{"formula": "Si: the Si(001) surface with 3 O added, structure e5021b", "xc": "PBEsol", "energy referenced to the starting point [eV]": -0.52}